Simulation summary

We ran DFT-PBEsol on a Cu5Pd(100) slab (space group C2/m, #12) (t_film = 6.3 Å) (remark: doubtful: it includes the strain energy of another functional's geometry) and found that its surface energy is 1.74 J/m2.